amorphous Al2O3 on single-layer MoS2, S atom (bonded to 3 Mo at 2.38 to 2.39 Å; 3.1 Å from the defect's centre; 1.6 Å into the monolayer MoS2 from the interface) at S on O's site (charge 0; 1.0 Å into the amorphous Al2O3 from the interface) in a stack; HSE06 on HSE06+D3(BJ) geometries (remark: one small model of the interface); S IAO charge (ground state): -0.14 e
the reaction Si2H6* + Cl* → SiH3SiH2* + HCl* on Ni/Si-terminated NiSi(111) precovered with 6.9 Cl per nm², 1.16 nm² cell; rev-vdW-DF2 (remark: this method missed its lab check on clean surfaces' barriers; the surface itself rearranges); reverse barrier height, Eb,rev, from products at infinite separation on the surface: 1.01 eV
a-InZnO (In:Zn = 2:1), In atom (bonded to 6 O; 3.19 Å from the defect) at interstitial H (charge -1; as H on metal; nearest metals Zn at 1.7 Å, In at 1.9 Å, In at 2.7 Å, In at 3.1 Å and In at 3.2 Å); r2SCAN (remark: such values missed their lab check, which had only other elements; a learned potential made the glass; usually not the lowest form at this charge); C_Q(¹¹⁵In): 190 MHz; η (EFG): 0.67
ordered In0.25Al0.75P [P-43m], bismuth incorporated on the indium sublattice (BiIn), alloy with an ordered atomic arrangement; HSE06 (remark: spin-orbit coupling matters here, and is left out; the host's gap may be too narrow); (+2/+1) CTL above the VBM: 0.72 eV; (+2/+1) CTL below the CBM: 1.68 eV; (+1/0) CTL above the VBM: 1.25 eV; (+1/0) CTL below the CBM: 1.15 eV
the aqueous equilibrium [Ca(NO3)(H2O)6]⁺ ⇌ [Ca(NO3)(OH)(H2O)5] + H⁺, ligand, in any protonation state: nitrate; r2SCAN-D4/SMD//B3LYP-D4 with no outer waters and a literature proton hydration energy (remark: the same calculation in ωB97M-V/SMD missed its lab check; the method's mean absolute error on like measurements is 4.0 log units); acid ionization constant (pK_a) at 25 °C: 16.6
reaction TiF4(g) + 3 SiH4(g) → TiSi2(s) + SiF4(g) + 6 H2(g); ωB97M(2) with measured sublimation enthalpies and rev-vdW-DF2's formation energy of the solid (remark: the same calculation in ωB97M-V missed its lab check); heat of reaction at 298 K (ΔH): -2.28 eV
a-In–Ga–Zn–O with cation ratio In:Ga:Zn = 2:1:3, In atom (bonded to 5 O; 3.11 Å from the defect) at an O vacancy (charge 0; the missing O was bonded to 2 In and 1 Zn; nearest metals In at 1.7 Å, In at 2.2 Å, Zn at 2.4 Å, In at 3.0 Å and In at 3.1 Å); LAK on r2SCAN geometries (remark: such values missed their lab check, which had only other elements; a learned potential made the glass); C_Q(¹¹⁵In): -287 MHz
bare AlN(11-20), neutral Sc atom on Al's site, 1.07 nm² surface cell; r2SCAN+rVV10 (remark: this method missed its lab check); segregation energy from the fifth atomic layer to the surface layer, negative if favorable: -1.23 eV; segregation energy from the fifth atomic layer to the second atomic layer (negative if favourable): -0.14 eV; E_seg (layer 5 → layer 3), negative if favourable: -0.09 eV; segregation energy from the fifth atomic layer to the fourth atomic layer (negative if favourable): 0.03 eV